Simulation summary

Calculations on a (010) slab of NdH2O2Cl [P21/m] (5.7 Å film) with PBEsol yield a valence band maximum below the vacuum level of 4.54 eV. Calculations on a (010) slab of HgAgSI [P212121] (11.3 Å film) with LDA yield a valence band maximum below the vacuum level of 6.02 eV. Calculations on the (110) surface of Sr4CaTe5 [I4/mmm] (6.6 Å film) with LDA yield a valence band maximum below the vacuum level of 4.78 eV. Calculations on a nanosheet of ZrIn2I6 [R-3] (3 layers) with LDA yield a valence band maximum below the vacuum level of 5.62 eV. Calculations on a (11-20) slab of IrKSe2 [R-3m] (7.7 Å film) with N12-SX yield a valence band maximum below the vacuum level of 3.83 eV. With HSE06, we obtain for a (11-20) slab of MgCN2 [R-3m] (4.9 Å film) a valence band maximum below the vacuum level of 5.82 eV. With HSE06, we obtain for a (11-20) slab of GaIn3PSb3 [R3m] (4.4 Å film) a valence band maximum below the vacuum level of 5.32 eV. With HISS, we obtain for a (110) slab of YLaS3 [P21/m] (10.6 Å film) a valence band maximum below the vacuum level of 6.83 eV. Calculations on a neutral Se vacancy (site 1 of 5) in a sheet of Ga5InTeSe5 (36-atom cell) with r2SCAN+rVV10 (remark: doubtful) yield a valence band maximum below the vacuum level of 5.58 eV. With HSE06, we obtain for a (001) slab of PbF3 [Fm-3m] (18.0 Å film) a valence band maximum below the vacuum level of 9.22 eV. Calculations on a (100) slab of AlGaN2 [Pca21] (13.6 Å film) with PBEsol yield a valence band maximum below the vacuum level of 5.74 eV. Calculations on a (11-20) slab of Zn2Hg2MgTe5 [R3m] (8.9 Å film) with AM05 yield a valence band maximum below the vacuum level of 5.22 eV. With LDA, we obtain for a nanosheet of TeS2 [C2] (2 layers) a valence band maximum below the vacuum level of 5.81 eV. Calculations on a (010) slab of Bi2AgO3F [P21/m] (8.9 Å film) with HSE06 yield a valence band maximum below the vacuum level of 5.79 eV. Calculations on a (100) slab of SnHg2SiAs4 [I-4] (12.0 Å film) with HSE06 yield a valence band maximum below the vacuum level of 5.29 eV. With HSE06, we obtain for the (100) surface of Ga5As3Sb2 [I-4m2] (8.3 Å film) a valence band maximum below the vacuum level of 5.02 eV.